Computed values

r²SCAN run on Ru7PtB16 (Imm2) finished: density = 8.19 g/cm³, energy above competing phases = 59 meV/atom, cohesive energy = 6.43 eV/atom, states at Fermi level = 0.29 per eV per atom
r²SCAN run on Ta3Be2Si (Cmcm) finished: density = 11.97 g/cm³, energy above competing phases = -11 meV/atom, cohesive energy = 6.53 eV/atom, states at Fermi level = 0.32 per eV per atom
BEEF-vdW run on ErScNi (Pm) finished: density = 7.19 g/cm³, states at Fermi level = 1.10 per eV per atom
r2SCAN+rVV10 run on lithium chloride (LiCl) (F-43m) finished: density = 1.75 g/cm³, cohesive energy = 3.57 eV/atom [measured: LiCl (Fm-3m): cohesive energy 3.4 eV per atom; LiCl (rock-salt, Fm-3m): density 2.07 g/cm³]
r²SCAN run on MnFeOs2 (Cmcm) finished: density = 15.60 g/cm³, energy above competing phases = 46 meV/atom, cohesive energy = 6.00 eV/atom, states at Fermi level = 0.57 per eV per atom
r²SCAN run on NaGaSi2O6 (C2/c) finished: density = 3.89 g/cm³, energy above competing phases = -20 meV/atom, cohesive energy = 5.72 eV/atom
r2SCAN+rVV10 run on Al2Nb3SeI13 (P1) finished: density = 4.84 g/cm³, energy above competing phases = 20 meV/atom, cohesive energy = 3.32 eV/atom
r²SCAN run on Mn2Ru3Sn (P-3m1) finished: density = 10.16 g/cm³, energy above competing phases = 33 meV/atom, cohesive energy = 4.92 eV/atom, states at Fermi level = 0.70 per eV per atom